DFT results

- Cu1 Eu1 Sc1 Te3 [Cmcm, orthorhombic]: r2SCAN+rVV10 shortest Cu–Te bond length 2.60 Å, shortest Sc–Te bond length 2.93 Å, shortest Eu–Te bond length 3.27 Å
- C15H14Br2N2O3 [P-1, triclinic]: r2SCAN+rVV10 shortest C–Br bond length 1.90 Å
- Cr12 Ga2 S24 Zn3 [I-4m2, tetragonal]: r2SCAN shifted to the HSE06 gap refractive index for 589 nm light polarised normal to the c axis 3.26, n (E ∥ c, λ = 589 nm) 3.21
- Cr2 Mn3 O8 [C2/m, monoclinic]: HSE highest Mn on-site moment magnitude within atom-centered spheres 3.27 μ_B, highest Cr on-site moment magnitude within atom-centered spheres 2.34 μ_B
- RbAlBr6 [P1]: r2SCAN+rVV10 ΔE(VB1–VB2) 0.01 eV
- Cs2Au2SnS4 [Fddd]: r2SCAN+rVV10 Cs 5p electron count per atom (filled states) 6.0, occupied Cs 5p band center relative to the valence band maximum -7.61 eV, Au 5d electron count per atom (filled states) 9.6, occupied Au 5d band center relative to the valence band maximum -2.62 eV, Sn 5s electron count per atom (filled states) 1.2, occupied Sn 5s band center relative to the valence band maximum -7.91 eV
- Cl4 Fe1 Rb2 [I4/mmm, tetragonal]: r2SCAN+U+rVV10 average volume per atom 28.2 Å^3/atom
- Ba2 O13 Ti6 [C2/m, monoclinic]: HSE calculated Eg (direct) 1.47 eV
- Ge3 Ni1 Pt2 [C2/m, monoclinic]: r²SCAN formation energy per atom -0.38 eV/atom
- La3ZnN [P4/mbm]: r2SCAN+rVV10 interband imaginary permittivity ε″ at 3 eV 6.3, interband imaginary permittivity ε″ at 5 eV 5.6
- Ca1 Ni2 Sc2 [P4/mbm, tetragonal]: r²SCAN interband imaginary permittivity ε″ at 0.5 eV 96, interband imaginary permittivity ε″ at 0.75 eV 34, interband imaginary permittivity ε″ at 1 eV 25, interband imaginary permittivity ε″ at 1.25 eV 17, interband imaginary permittivity ε″ at 1.5 eV 17, interband imaginary permittivity ε″ at 2 eV 17
- CaAg2GeSe4 [I222]: r2SCAN+rVV10 average volume per atom 24.4 Å^3/atom